Simulation summary

At the DFT (PBE) level, Al substituting for Si in Ge3Si3N8 (P-6) (1 in 6) (remark: doubtful: it includes the strain energy of another functional's geometry) shows a substitution energy of 1.17 eV.

According to SevenNet-l3i5 (machine-learned potential), a Br atom occupying a Te lattice site (BrTe) (next to 6 Ge) in Sc2Ge2Te5 (P-3m1) (1 in 20) (remark: doubtful: it includes the strain energy of another functional's geometry) has a substitution energy of -0.25 eV.

According to PET-OMat-S (machine-learned potential), an In atom occupying a Si lattice site (InSi) in ordered Ge0.5Si0.5O2 (Cmmm) (1 in 4) has a substitution energy of 5.95 eV.

According to rev-vdW-DF2, a Sb atom occupying a W lattice site (SbW) in TaWTe4 (P-6m2) (1 in 4) has a substitution energy of 2.27 eV.

At the PET-MAD-S 1.6 (machine-learned potential) level, an As atom occupying an In lattice site (AsIn) (site 2 of 2) in ordered In0.5Ga0.25Al0.25N (I-4) (1 in 8) shows a substitution energy of 2.26 eV.

According to DFT (PBEsol), a Mo atom occupying a Ti lattice site (MoTi) (site 1 of 3) in HfTi3CN3 (R3m) (under +4.5% of biaxial strain in the (0001) plane, 1 in 12) has a substitution energy of 2.70 eV.

According to r2SCAN+D3(BJ)-ATM, F substituting for O (5-fold site) in Ti4O5 (I4/m) (1 in 20) (remark: doubtful: it includes the strain energy of another functional's geometry) has a substitution energy of 1.38 eV.

At the DFT (PBEsol) level, a Bi atom occupying a Mo lattice site (BiMo) (site 1 of 2) in MoN (P63/mmc) (1 in 16) (remark: doubtful: it includes the strain energy of another functional's geometry) shows a substitution energy of 6.64 eV.

At the DFT (PBE) level, a B atom occupying a C lattice site (BC) in 2H-SiC (P63mc) (1 in 18) (remark: doubtful: it includes the strain energy of another functional's geometry) shows a substitution energy of 2.22 eV.

According to PET-MAD-S 1.6 (machine-learned potential), a Zn atom occupying an Al lattice site (ZnAl) (next to 8 Al and 4 Cu) in CuAl2 (P2/m) (1 in 24) has a substitution energy of 0.10 eV.

According to PET-OMat-S+D3(BJ) (machine-learned potential), a B atom occupying a Si lattice site (BSi) (site 1 of 2) in ordered Hf0.5Zr0.5SiO4 (I-4) (1 in 4) has a substitution energy of 4.08 eV.

According to r2SCAN+rVV10, an In atom occupying a Pb lattice site (InPb) in CdPbI4 (R-3m) (1 in 4) (remark: doubtful: it includes the strain energy of another functional's geometry) has a substitution energy of 0.82 eV.

At the DFT (PBE) level, a Bi atom occupying a Sn lattice site (BiSn) in ordered Sn0.5Ge0.5S0.5Se1.5 (P3m1) (under -1.6% of biaxial strain in the (0001) plane, 1 in 4) (remark: doubtful: it includes the strain energy of another functional's geometry) shows a substitution energy of 1.27 eV.

According to PBE+rVV10L, Ru substituting for Co (next to 6 Si and 2 Zr) in Zr3Co2Ni2Si5 (Pmm2) (1 in 4) (remark: doubtful: it includes the strain energy of another functional's geometry) has a substitution energy of 0.04 eV.

At the rev-vdW-DF2 level, a Sb atom occupying a Si lattice site (SbSi) in ordered CoSi0.25Ge0.75 (R3) (1 in 4) shows a substitution energy of 2.17 eV.

According to DFT (PBE), a Sb atom occupying a S lattice site (SbS) in PdSeS (P21/c) (1 in 8) (remark: doubtful: it includes the strain energy of another functional's geometry) has a substitution energy of 0.09 eV.